First-principles data

At the r²SCAN level, amorphous Fe77B12Ta6Hf5 (remark: a learned potential made the glass; the density missed its lab check) shows a mean coordination by solid-angle shells of 12.385 and a mean bond length by solid-angle shells of 2.575 Å.

At the r²SCAN level, Ti–Co–Zr–B amorphous alloy (40 at.% Ti, 31 at.% Co, 16 at.% Zr and 13 at.% B) (remark: a learned potential made the glass; the density missed its lab check) shows a mean coordination by solid-angle shells of 12.110 and a mean bond length by solid-angle shells of 2.724 Å.

At the r²SCAN level, amorphous Cu57Y43 (remark: a learned potential made the glass; the density missed its lab check) shows a mean coordination by solid-angle shells of 11.573 and a mean bond length by solid-angle shells of 3.026 Å.

At the r²SCAN level, amorphous Co61Cr26Zr13 (remark: a learned potential made the glass) shows a mean coordination by solid-angle shells of 12.390 and a mean bond length by solid-angle shells of 2.646 Å.

At the r²SCAN level, Zr–La–B amorphous alloy (67 at.% Zr, 14 at.% La and 19 at.% B) (remark: a learned potential made the glass; the density missed its lab check) shows a mean coordination by solid-angle shells of 11.700 and a mean bond length by solid-angle shells of 3.12 Å.

At the r²SCAN level, Cu–Ca–B amorphous alloy (56 at.% Cu, 32 at.% Ca and 12 at.% B) (remark: a learned potential made the glass; the density missed its lab check) shows a mean coordination by solid-angle shells of 11.057 and a mean bond length by solid-angle shells of 2.886 Å.

At the r²SCAN level, Cu–Nb–Si amorphous alloy (51 at.% Cu, 23 at.% Nb and 26 at.% Si) (remark: a learned potential made the glass; the density missed its lab check) shows a mean coordination by solid-angle shells of 11.970 and a mean bond length by solid-angle shells of 2.666 Å.

At the r²SCAN level, Co–Zr–Fe–B amorphous alloy (64 at.% Co, 17 at.% Zr, 7 at.% Fe and 12 at.% B) (remark: a learned potential made the glass; the density missed its lab check) shows a mean coordination by solid-angle shells of 12.025 and a mean bond length by solid-angle shells of 2.576 Å.